Computed values

| crystal | space group | system | functional | average nearest-neighbour interatomic distance [Å] | mean bond length between the Ti site and its 12 nearest neighbours [Å] |
|---|---|---|---|---|---|
| BaAl2TiO6 | P4/mmm | on the lattice of BaAl2HfO6 | PBEsol | 1.985 | 2.497 |